Computed values

Calculations on Pd7AsP2 (I4/mmm) with r2SCAN (remark: metallic, and in good metals electrons carry most of the heat) yield a B/G of 5.90, a longitudinal speed of sound of 4.58 km/s, a v$_t$ of 1.70 km/s, an average sound velocity of 1.93 km/s, a Θ$_D$ of 232 K and a minimal lattice thermal conductivity (k$_{min}$) of 0.72 W/mK.
Calculations on monoclinic RhPtZn$_4$ (C2/m) with r2SCAN (remark: metallic, and in good metals electrons carry most of the heat) yield a B/G of 3.28, a longitudinal speed of sound of 4.47 km/s, a v$_t$ of 2.08 km/s, an average sound velocity of 2.34 km/s, a Θ$_D$ of 291 K and a minimal lattice thermal conductivity (k$_{min}$) of 0.83 W/mK.
With r2SCAN+U, we obtain for Ag$_2$NiAlF$_7$ weberite a B/G of 2.92, a longitudinal speed of sound of 4.93 km/s, a v$_t$ of 2.39 km/s, an average sound velocity of 2.68 km/s, a Θ$_D$ of 345 K and a minimal lattice thermal conductivity (k$_{min}$) of 1.0 W/mK.
Calculations on tetragonal C$_8$H$_{24}$N$_2$O$_4$S (P4$_2$/nmc) with r2SCAN+rVV10 yield a B/G of 2.54, a longitudinal speed of sound of 4.68 km/s, a v$_t$ of 2.38 km/s, an average sound velocity of 2.66 km/s, a Θ$_D$ of 404 K and a minimal lattice thermal conductivity (k$_{min}$) of 1.4 W/mK.